Calculated properties

- freestanding Hf$_{0.5}$Zr$_{0.5}$O$_{2}$ membrane with (001) faces and 6 cation layers, derived from the monoclinic P21/c polymorph, 2×1 cell with Hf and Zr in alternating planes, unpassivated surfaces, 2 Gd replacing Hf and 1 O vacancy per 53-Å² cell, dopants in cation layer 2 counted from the side with the lower vacuum level before doping: r²SCAN+rVV10 (remark: not checked against measurements; includes a lasting rearrangement of the host) mean bond-vector displacement upon doping in cation plane 1, counted from the undoped film's higher-vacuum-level face 0.05 Å, mean bond-vector displacement upon doping in cation plane 2, counted from the undoped film's higher-vacuum-level face 0.06 Å, mean bond-vector displacement upon doping in cation plane 3, counted from the undoped film's higher-vacuum-level face 0.10 Å, mean bond-vector displacement upon doping in cation plane 4, counted from the undoped film's higher-vacuum-level face 0.24 Å, mean bond-vector displacement upon doping in cation plane 5, counted from the undoped film's higher-vacuum-level face 0.68 Å, mean bond-vector displacement upon doping in cation plane 6, counted from the undoped film's higher-vacuum-level face 0.58 Å
- reaction Cu(hfac)(vtms)(g) + 1/2 H2(g) → Cu(s) + Hhfac(g) + vtms(g), Hhfac: hexafluoroacetylacetone (enol), hfac: hexafluoroacetylacetonate, vtms: vinyltrimethylsilane, SiC5H12: ωB97M(2) with measured sublimation enthalpies (remark: the same calculation in ωB97M-V missed its lab check) ΔH$_{rxn}$(298 K) 0.39 eV
- atomic S (one atom) on free-standing graphene with a single-ring hexavacancy lined by 6 N atoms in place of its rim carbons: HSE06-D3(BJ) on r²SCAN+rVV10 geometries (remark: barely checked against measurements) deepest-site energy with respect to the adsorbed atom on the undefected layer -0.98 eV
- gaseous Y(NH2)(OEt)2, name: amidodiethoxoyttrium: G0W0@ωB97X-D3(BJ)//ωB97X-D3(BJ) (remark: not checked against measurements) binding energy of the occupied level numbered 1 from the HOMO, degenerate sets counted once 8.8 eV, binding energy of the occupied level numbered 2 from the HOMO, degenerate sets counted once 9.8 eV, binding energy of the occupied level numbered 3 from the HOMO, degenerate sets counted once 10.0 eV, binding energy of the occupied level numbered 4 from the HOMO, degenerate sets counted once 11.7 eV, binding energy of the occupied level numbered 5 from the HOMO, degenerate sets counted once 13.0 eV, binding energy of the occupied level numbered 6 from the HOMO, degenerate sets counted once 13.2 eV
- Cu/Cu(2 ML)/Pt(111) (single adatom, pseudomorphic film): transition-state theory on RPBE with PBEsol's prefactor (remark: not checked against measurements; it's partly embedded in the top layer; the added element's arrangement is assumed; the prefactor is assumed, and may be tenfold off) surface exchange rate per path for the adatom at 25 °C 8.1e+07 s⁻¹, surface exchange rate per path for the adatom at 100 °C 7.4e+08 s⁻¹, surface exchange rate per path for the adatom at 250 °C 9.1e+09 s⁻¹, surface exchange rate per path for the adatom at 400 °C 3.7e+10 s⁻¹
- W(NtBu)2(NMe2)2 adsorbed on bare MgO(100), coverage 0.57 per nm², intact: rev-vdW-DF2//r²SCAN+rVV10 (remark: not checked against measurements) energy of adsorption, negative when adsorption is favorable -1.30 eV
- gas-phase dissociation VCp(OH) → VCp + OH: PBE0-D3(BJ)//ωB97X-D3(BJ) (remark: not checked against measurements) BDE(0 K) 5.29 eV
- otherwise unpassivated Si(001)-2×1 surface, band of the bend of SiH bonded to two Ge and Si (the lower in wavenumber of 2 such; one mode per cell) at the reacting site after the step SiH2* → SiH* + H* (bridging neighbouring atoms of two dimers in one row (Ge and Ge)), computational cell 2.4 nm² in area: rev-vdW-DF2 (remark: not checked against measurements; the product may have lower forms) I$_{IR}$ per cell (E ⊥ surface) 0.0 km/mol
- a single Sn adatom on Mo(211): transition-state theory on PBEsol with r²SCAN+rVV10's prefactor (remark: the same calculation in r2SCAN+rVV10 missed its lab check on barriers) per-path rate constant for hopping in the lowest-barrier direction at 25 °C 740000 s⁻¹, per-path rate constant for hopping in the lowest-barrier direction at 100 °C 1.4e+07 s⁻¹, per-path rate constant for hopping in the lowest-barrier direction at 250 °C 4.2e+08 s⁻¹, per-path rate constant for hopping in the lowest-barrier direction at 400 °C 2.7e+09 s⁻¹
- the aqueous cleavage of the Ge-Si bond of GeH2(SiH3)-SiH3 (a cluster model of SiGe) by HF2⁻, no further explicit waters, etchant at 1 mol/L, an alternative to the lowest path found, associative path: LC-ωPBE-D3(BJ)/SMD//B3LYP-D4 (remark: this method missed its lab check; with so few waters the barrier may be far off; ωB97M-V's barriers for Ge and SiGe are far above those from measured etch rates) ΔG‡(25 °C, largest rise from reactants or any earlier minimum) 161.7 kJ mol⁻¹
- bare bixbyite Y$_{2}$O$_{3}$(111) surface, reaction Y(SCH3)3* + 3 H* (on O) → Y vacancy holding 3 H + Y(SCH3)3(g) at a top Y atom (originally bonded to 5 O), periodic surface cell, 1.94 nm² in area: r²SCAN+rVV10 (remark: not checked against measurements; a state may be metastable) energy to desorb the etch product 7.26 eV
- clean GaAs(001)-β2(2×4), neutral N atom on As's site, slab model with a 2.55 nm² lateral cell: RPBE//r²SCAN+rVV10 (remark: r2SCAN+rVV10 missed its lab check) segregation energy L7 → L1 (negative = favourable) 0.26 eV, segregation energy from the seventh atomic layer to the third atomic layer (a fourfold site) (negative if favourable) -0.40 eV, segregation energy from the seventh atomic layer to the third atomic layer (a threefold site next to one anion) (negative if favourable) 0.24 eV, E$_{seg}$ (layer 7 → layer 5), negative if favorable -0.27 eV
- HF/H$_{3}$O⁺ cleavage of the Si–H bond of the silicon model cluster Si(SiH$_{3}$)$_{2}$(OH)–H in water, with 3 extra water molecules treated explicitly, 1 mol L⁻¹ preassembled etchant, via an associative pathway: ωB97M-V/C-PCM//B3LYP-D4 (remark: this method missed its lab check) free energy of the pre-reaction complex with respect to the isolated reactants at 25 °C 28.3 kJ mol⁻¹, Gibbs activation energy ΔG‡ of TS1 measured from the separate reactants (2 H transfers with formation of the Si-F bond, 25 °C) 36.8 kJ mol⁻¹, G(adduct intermediate) − G(separated reactants) at 25 °C 16.3 kJ mol⁻¹, ΔG(TS2) vs. separated reactants (Si-H breaks, 2 H transfers, 25 °C) 70.2 kJ mol⁻¹, Gibbs free energy change from the separated reactants to the product complex at 25 °C -70.6 kJ mol⁻¹
- Ga-Zn-O in the amorphous phase (Ga:Zn at. ratio 1:1), Ga atom (bonded to 4 O; 3.36 Å from the defect) at an O vacancy holding one H (charge +1; as H on metal; the missing O was bonded to 2 Ga and 1 Zn; nearest metals Ga at 1.8 Å, Zn at 2.1 Å, Ga at 2.8 Å, Zn at 2.9 Å and Ga at 3.2 Å): r²SCAN (remark: not checked against measurements; a learned potential made the glass; without the cell's charged background, about 0.2 eV higher per unit of positive charge; with the core hole its sign may differ) initial-state Ga 1s binding energy relative to the average for gallium in the defect-free film 0.22 eV, Ga 1s binding energy shift in the initial-state approximation, relative to the same atom without the defect -0.01 eV
- diamond (C), defect pair of substitutional Be and substitutional Mg, charge 0, spin 1, about C3v symmetry, nucleus: Mg with 1 Be at 1.90 Å and 6 C at 2.00 to 2.18 Å, part of the defect, 2.0 Å from the atom with the most spin: r²SCAN on HSE06 geometries e²qQ/h for ²⁵Mg -17.1 MHz, spin density integrated over the atom's Voronoi cell 0.089 electrons
- Si$_{52}$N$_{56}$H$_{16}$ supercell representing Si-rich amorphous SiN:H with 13 at% H, reaction Si-N + HCl → Si-Cl + H-N of one molecule with one Si-N bond, at the bond site of the lowest-energy saddle point identified: r²SCAN on r²SCAN+rVV10 geometries (remark: barely checked against measurements; the glass is a bond-switching model; probably about 0.2 eV too low, to judge by coupled cluster on molecules; the attacked bond doesn't fully break) barrier height from the molecule's lowest-energy configuration adjacent to the bond 0.14 eV
- HfO$_{2}$ on In$_{3}$GaZn$_{2}$O$_{8}$ (both amorphous), Zn atom (bonded to 1 H at 1.79 Å and 3 O at 1.90 to 1.98 Å; bonded to the added H; 1.4 Å into the amorphous In3GaZn2O8 from the interface) at an O vacancy with added 2 H (charge +2; 0.4 Å into the amorphous In3GaZn2O8 from the interface) in a stack: r²SCAN ΔSCF on HSE06 geometries (remark: atoms' shifts narrowly missed their lab check; one small model of the interface) defect-induced shift in the Zn 2p binding energy of the same atom 1.04 eV
- polar orthorhombic (Pca21) Hf0.5Zr0.5O2 with Y on 12.5% of the cation sites and F on 6.25% of the anion sites, stress-free, one quasi-random Hf14Zr14Y4O60F4 cell: r²SCAN (remark: not checked against measurements) lattice parameter a 5.302 Å, b-axis lattice constant 5.093 Å, unit-cell parameter c 5.130 Å
- interstitial H in a non-crystalline In-Ga-Mg mixed oxide (In:Ga:Mg = 1:1:1 by moles of metal), sample #1 (154 atoms), Fermi level at the CBM, relative to ½H$_{2}$: DD-PBE0 (remark: a learned potential made the glass; not checked against measurements; corrected for the glass's own relaxation) formation energy at the most stable site in charge state +1 -0.47 eV
- the gas-phase dissociative ionization e⁻ + Sc(OH)(OiPr)2 → Sc(OH)(OiPr)⁺ + OiPr + 2 e⁻: PBE0-D3(BJ)//ωB97X-D3(BJ) (remark: not checked against measurements) minimum energy thermochemically required for the reaction at 0 K 10.50 eV
- SiCl$_{4}$* → SiCl$_{3}$* + Cl* on F-precovered, Si-terminated NbSi$_{2}$(10$\bar{1}$2) (16.3 F/nm²), slab area 1.53 × 10⁻¹⁴ cm² per cell: harmonic transition-state theory on optB88-vdW//rev-vdW-DF2 (remark: the same calculation in rev-vdW-DF2 missed its lab check on clean surfaces' barriers; the layer has a lower arrangement that the search missed; the barrier may be too high, as the path starts above the reactants' lowest state; the surface itself rearranges; counts from the reactant's rearranged layer; the top may be too high, as its layer is in a higher form than the reactant's; may include a further rebuilding of the surface; may be too fast, as any rise to the separated fragments isn't counted) log10 of the reactive uptake coefficient at 300 °C, excluding site blocking by the layer -29.1
- gas-phase ligand exchange Rh(EtCp)(cod) + AlCl3 → Rh(cod)Cl + Al(EtCp)Cl2, cod: 1,5-cyclooctadiene: transition-state theory with Eckart tunneling on PW6B95-D3(BJ)//ωB97X-D3(BJ) (remark: not checked against measurements; in ωB97M-V at 300 °C it's limited by the products' separation, so only an upper bound; overstated, as the saddle lies below the reactants) log₁₀[k$_{∞}$(100 °C)/(cm³ molec⁻¹ s⁻¹)] -23.9, log₁₀[k$_{∞}$(200 °C)/(cm³ molec⁻¹ s⁻¹)] -20.5, log₁₀[k$_{∞}$(300 °C)/(cm³ molec⁻¹ s⁻¹)] -18.3, log₁₀[k$_{∞}$(400 °C)/(cm³ molec⁻¹ s⁻¹)] -16.7
- wurtzite GaN (space group P6$_{3}$mc, hexagonal), defect pair of a S substitutional on N and a Zn substitutional on Ga, lowest-energy configuration for each charge state: DD-r²SCAN (remark: not checked against measurements) Ω$_{rel}$ at q = 0 13.1 Å3, dE_f/dε for biaxial strain in the (001) plane, tension positive, q = 0 -248 meV/%, dE_f/dε for uniaxial stress ∥ [100] (ε > 0 in tension, q = 0, min. over orientations) -89 meV/%, maximum ∂E$_{form}$/∂ε over orientations, uniaxial tension along [100] with lateral relaxation, charge state 0 -81 meV/%
- decomposition of surface-bound AlCl$_{2}$ to surface-bound AlCl and chlorine adatom on Rh(100): rev-vdW-DF2 r(Al···Cl) of the scissile bond in the transition structure 2.38 Å, abs(ν$_{imag}$) at the TS, rigid slab 17 cm⁻¹, net atomic Bader charges summed over the adsorbate in the transition state 0.65 e, zero-point vibrational energy correction to the forward reaction barrier 0.00 eV